We ran r²SCAN+rVV10 on Tb:HfO2 in the antipolar Pbca phase, 6.25 cation% Tb, with compensating V_O on 1.56% of O sites (stress-free, Hf30Tb2O63 SQS supercell, one configuration) and found that its mean Bader charge on Tb atoms is 2.21 e, its mean Bader charge on Hf atoms is 2.73 e and its mean Bader charge on O atoms is -1.37 e.

We ran PBEsol on HSE06 geometries on Si on As's site next to a vacancy of Ga in zinc-blende GaAs in F-43m (charge -1, spin 1/2, about Cs symmetry, nucleus: As with 3 Ga at 2.46 Å, with the most spin) (remark: this charge is never the stable one; not a gapped ground state in this method) and found that its quadrupole coupling constant e²qQ/h of ⁷⁵As is 23.7 MHz and its Voronoi spin population of the atom is 0.294 electrons.

When Hf_{Ga}-V_{Ga} in beta-Ga2O3 (on Ga bonded to 4 O at 1.84 Å on average and Ga bonded to 4 O at 1.84 Å on average, magnetization 1 μB per cell at charge -1 and 0 μB per cell at charge -2, not the lowest-energy form at charge -1) is calculated with DFT-HSE06 (remark: it has rearranged away from the named sites; one charge is never the lowest (negative U); such values missed their lab check), the E(q = -1, R_eq of q = -2) − E(q = -1, R_eq of q = -1) is 1.08 eV, the S (q = -1, from the q = -2 geometry) is 28, the 1D effective phonon energy ħΩ, charge -1, -1/-2 CCD is 33 meV, the E(q = -2, R_eq of q = -1) − E(q = -2, R_eq of q = -2) is 1.35 eV, the S (q = -2, from the q = -1 geometry) is 32 and the 1D effective phonon energy ħΩ, charge -2, -1/-2 CCD is 37 meV.

When the band of the O-H stretch of OH bonded to Hf and Si (one mode per cell) at the reacting site before the step Hf-O-H* + Ti(OMe)4 → Hf-O-Ti(OMe)3* + MeOH (earlier: HfCl4 binds at O-H and loses Cl as HCl, then H2O replaces the grafted group's Cl with OH, releasing HCl (three times)) on hydroxylated α-cristobalite SiO2(101) (single silanols, 4.9 OH/nm²) (1.6 nm² per periodic cell) is calculated with rev-vdW-DF2 (remark: not checked against measurements), the per-cell infrared absorption intensity for light polarized normal to the surface is 14 km/mol.

When the reaction Rh(C2H4)2(Cp)* → Rh(C2H4)2* + (Cp)* on Rh(111) precovered with 7.6 CO per nm² (1.57 nm² cell) is calculated with harmonic transition-state theory on rev-vdW-DF2 (remark: this method missed its lab check on clean surfaces' barriers; any barrier to entering the layer is left out; DFT didn't follow the whole path; may be too fast, as any rise to the separated fragments isn't counted), the log10 of the unblocked reaction probability per gas-surface encounter at 300 °C (no blocking by the layer) is 0.0.

When wurtzite GaN with Gd on 33.3% of the cation sites ((0001) film at -2% biaxial strain, one quasi-random Ga32Gd16N48 cell, uniform polarization reversal through the layered hexagonal structure) is calculated with DFT-r2SCAN (remark: the same calculation in r2SCAN+rVV10 missed its lab check; real films switch at far lower fields), the intrinsic coercive field from max. dE/dP along the path, forward switching is 37.0 MV/cm and the intrinsic switching field from the maximum slope of the energy path, backward is 35.6 MV/cm.

When an O atom (bonded to 3 In and 1 Ga at 1.86 to 2.41 Å) in amorphous indium-gallium oxide (2:1 In:Ga) (pristine, quenched model 4) is calculated with r²SCAN with semicore states (remark: such values missed their lab check; a learned potential made the glass), the C_Q(¹⁷O) is 3.01 MHz.

We ran ωB97M-V/SMD//B3LYP-D4 with 12 explicit outer waters on the aqueous [Ir(C3H4N2)(OH)(H2O)4]²⁺ ion (octahedral, singlet, ligand bound by 1 ring N, protonated at ring N; ligand, in any protonation state: pyrazole) (remark: a structure keeps a stray imaginary mode) and found that its total intrinsic atomic orbital (IAO) charge on the outer waters is 0.50 e.

We ran r²SCAN+rVV10 on the reaction Si-H* + InCp → Si-In* + CpH (ligand exchange on a hydrogen-ended surface) on Si(100)-2×1 fully terminated by H–Si–Si–H dimers (A_cell = 1.18 nm²) and found that its Δμ_z per cell at the TS relative to the surface before reaction (z along the outward normal) is 0.08 e Å, its TS partial charge on the reacting Si atom (Hirshfeld partitioning) is -0.02 e, its TS partial charge on the reacting H atom (Hirshfeld partitioning) is -0.01 e, its TS partial charge on the reacting In atom (Hirshfeld partitioning) is 0.32 e and its post-step minus pre-step surface dipole moment per cell (outward positive, any released gas excluded) is 0.17 e Å.

When an ordered alloy with Pb substituting for 1 of 16 Ru atoms in Ru in P6_3/mmc (neutral Ru15Pb supercell, space group P-6m2, uniaxial tension along [0001], all other stress components relaxed) is calculated with DFT-r2SCAN (remark: run without spin, though a magnetic state lies lower at the highest stress), the true tensile stress σ at ε = 1% is 4.42 GPa, the true tensile stress σ at ε = 2.5% is 10.6 GPa, the true tensile stress σ at ε = 5% is 19.2 GPa, the true tensile stress σ at ε = 7.5% is 25.6 GPa, the true tensile stress σ at ε = 8.8% is 27.4 GPa and the true tensile stress σ at ε = 10% is 28.0 GPa.

When the surface reaction Al(CH3)2Cl(ads) → Al(CH3)2(ads) + Cl(ads) on Al/Ni-terminated NiAl(110) initially covered with PF3 at 3.2 per nm² (slab cell with a surface area of 0.94 nm²) is calculated with harmonic transition-state theory on RPBE//rev-vdW-DF2 (remark: it may split as it lands; no saddle was found on the path; may be too fast, as any rise to the separated fragments isn't counted; the reactant is unbound in this method, so this means little), the log10 of the forward rate coefficient in s⁻¹ at 200 °C is 10.7, the log10 of the forward rate coefficient in s⁻¹ at 300 °C is 11.2 and the log10 of the forward rate coefficient in s⁻¹ at 400 °C is 11.5.

We ran PBEsol on HSE06 geometries on Ga_{Zr}-V_{O} in monoclinic ZrO2 in P2_1/c (charge -2, spin 1/2, on the O site with 3 Zr at a mean 2.09 Å, about C1 symmetry, nucleus: Zr with 6 O at 2.11 to 2.26 Å, with the most spin) (remark: not checked against measurements) and found that its C_Q(⁹¹Zr) is -48.8 MHz.